Calculated properties

| Crystal | Symmetry | System | Functional | Remark | Result |
|---|---|---|---|---|---|
| monoclinic ordered Ge0.3125Si0.6875 | Pm | - | PBE0@PBE | - | theoretical largest energy gap near the Fermi level 1.450 eV; theoretical electronic gap between occupied and empty levels 1.450 eV |
| MoSeTe | - | Te_Se⁰ (site 1 of 2) in a sheet, 36-atom cell | DFT-PBEsol | - | theoretical electronic gap between occupied and empty levels 0.034 eV |
| trigonal Pb3CSe | P3m1 | nanosheet, 2 layers | DFT-PBE | - | average DOS within approximately ±0.2 eV of the Fermi level 0.412 states/eV per atom |
| Heusler LiAg2Sn | Fm-3m | Rh substituting for Ag, 1 in 16 | PET-OMAD-S (machine-learned potential) | - | energy of substitution -0.3 eV |
| Ga3As2Sb | Imm2 | - | DFT-PBEsol | - | cell parameter a 4.127 Å; cell length b 12.37 Å; c lattice constant 5.824 Å; calculated density 5.371 g/cm³; mean nearest-neighbour distance 2.490 Å; smallest interatomic separation 2.467 Å |
| FePtNi6 | Fm-3m | Co substituting for Fe, 1 in 4 | DFT-PBEsol | - | cell parameter a 7.099 Å; average of the 12 shortest interatomic distances from the doping site 2.504 Å; change in cell volume per atom -0.208 % |
| tetragonal NiGdSi (100) surface | P4/nmm | 8.0 Å film | PET-OMat-S (machine-learned potential) | - | surface energy per unit area 1.1 J/m2 |
| monoclinic ordered InGa0.5Al0.5O3 | Cm | - | DFT-PBE | - | average electron effective mass 0.22 m_0 |
| YLuSi2O7 | C2 | - | DFT-PBEsol | - | volume 13 Å3/atom |
| monoclinic Co4Fe | C2/m | - | EAM (force field) | - | Voigt–Reuss–Hill shear modulus 52.44 GPa; Hill-averaged Young's modulus 142.3 GPa |
| TiSnSe4 | P-3m1 | Sb substituting for Ti, 1 in 4 | PBE+D3(BJ) | - | cell parameter a 3.767 Å; c lattice constant 11.62 Å; average of the 6 shortest interatomic distances from the doping site 2.744 Å; change in cell volume per atom 2.610 % |
| trigonal TiSi3C4 (11-20) surface | P3m1 | 7.8 Å film | DFT-HSE06 | - | electron affinity χ 3.7 eV |
| tetragonal Ti2HfN3 (110) surface | I4/mmm | 4.3 Å film | DFT-PBE | - | average DOS within approximately ±0.2 eV of the Fermi level 0.476 states/eV per atom |
| orthorhombic CoFe6Mn | Amm2 | V_Fe⁰ (site 1 of 4), 32-atom cell | DFT-PBEsol | - | avg. 1NN radial relaxation around the defect (+ outward, − inward) -0.069 Å; displacement d_max of the most displaced host atom 0.076 Å |
| MgSiN2 | R-3m | - | DFT-PBE | - | volume 9 Å3/atom |
| GaAl2PAs2 | P3m1 | - | r²SCAN+D3(BJ) | - | theoretical band gap 1.6 eV |
| YAlO3 | Pnma | (100) surface, 10.7 Å film | DFT-PBEsol | - | electron affinity χ 2.8 eV |
| monoclinic ordered GeS0.2Se0.4Te0.4 (010) surface | Cm | 8.0 Å film | DFT (LDA) | - | ionisation energy 4.9 eV |
| monoclinic SnGe5 | C2/m | - | LAK | doubtful: it includes the strain energy of another functional's geometry | ΔEf 0.0 eV/atom |
| tetragonal Al9CuAgIr | P4mm | V_Al⁰ (next to 8 Al and 4 Ir), 24-atom cell | DFT-PBE | - | average DOS within approximately ±0.4 eV of the Fermi level 0.318 states/eV per atom |
| body-centered cubic Nb | - | Li_Nb, 1 in 32 | DFT (LDA) | doubtful | average DOS within approximately ±0.4 eV of the Fermi level 1.220 states/eV per atom |
| WMo3 | R-3m | (0001) surface, 5.5 Å film | DFT-PBE | - | mean nearest-neighbour distance 2.533 Å; extent of the slab's atomic coordinates along the surface normal 3.967 Å; smallest interatomic separation 2.514 Å |
| ZrMoSe4 | P-6m2 | - | GFN1-xTB (tight binding) | doubtful: it relaxed to a cell whose proportions differ from the given one's by over 8% | average DOS within approximately ±0.4 eV of the Fermi level 0.417 states/eV per atom |
| Sn3PtSe8 | P-3m1 | neutral Pt-on-Sn antisite (site 2 of 2), 36-atom cell | B3LYP | doubtful | net magnetic moment of the simulation cell (spin only) 0.000 μ_B |